{"compound": "barium cadmium bismuth antimonide (Ba3Cd2Bi2Sb2)", "space_group": "C2/m", "system": "(20-1) slab", "method": "r2SCAN+rVV10", "surface energy per unit area [J m-2]": 0.51}
{"compound": "calcium carbide-III(10-1) slab", "space_group": "C2/m", "method": "r2SCAN meta-GGA", "surface energy per unit area [J m-2]": 0.53}
{"compound": "Ba2CuUO6", "space_group": "I4/m", "system": "(001) surface", "method": "r2SCAN meta-GGA", "surface energy per unit area [J m-2]": 0.83}
{"compound": "beta′-MoO3", "space_group": "P21/c", "system": "(001) surface", "method": "r2SCAN meta-GGA", "surface energy per unit area [J m-2]": 0.29}
{"compound": "Ca3Ga2Si3O12", "space_group": "Ia-3d", "system": "(110) surface", "method": "r2SCAN meta-GGA", "surface energy per unit area [J m-2]": 1.72}
{"compound": "Sc2PS(10-14) slab", "space_group": "R-3m", "method": "r2SCAN meta-GGA", "surface energy per unit area [J m-2]": 0.75}
{"compound": "magnesium cadmium zinc oxide (Mg2CdZnO4)", "space_group": "I-42m", "system": "(110) slab", "method": "r2SCAN meta-GGA", "surface energy per unit area [J m-2]": 1.27}
{"compound": "palladium germanide (Pd25Ge9)", "space_group": "P-3", "system": "(01-11) slab", "method": "r2SCAN+rVV10", "surface energy per unit area [J m-2]": 1.79}
{"compound": "calcium hafnium phosphide (CaHf2P3)", "space_group": "P-3m1", "system": "(10-13) slab", "method": "r2SCAN meta-GGA", "surface energy per unit area [J m-2]": 0.99}
{"compound": "lithium potassium sulfate(100) slab", "space_group": "Pna21", "method": "r2SCAN meta-GGA", "surface energy per unit area [J m-2]": 0.38}
{"compound": "niobium cobalt boride (NbCoB2)", "space_group": "Pnma", "system": "(210) slab", "method": "r2SCAN meta-GGA", "surface energy per unit area [J m-2]": 2.71}
{"compound": "intermetallic Ta5W11(10-1) slab", "space_group": "Pm", "method": "r2SCAN meta-GGA", "surface energy per unit area [J m-2]": 3.28}
{"compound": "MgMnTiO4", "space_group": "Imma", "system": "(121) surface", "method": "r2SCAN meta-GGA", "surface energy per unit area [J m-2]": 1.06}
{"compound": "tungsten molybdenum silicide (W2Mo3Si3)", "space_group": "Ibam", "system": "(110) slab", "method": "r2SCAN meta-GGA", "surface energy per unit area [J m-2]": 2.43}
{"compound": "strontium copper silicide (SrCu4Si2)", "space_group": "Cmmm", "system": "(131) slab", "method": "r2SCAN meta-GGA", "surface energy per unit area [J m-2]": 1.16}
{"compound": "intermetallic Ti4Co3(14-50) slab", "space_group": "R-3", "method": "r2SCAN meta-GGA", "surface energy per unit area [J m-2]": 2.14}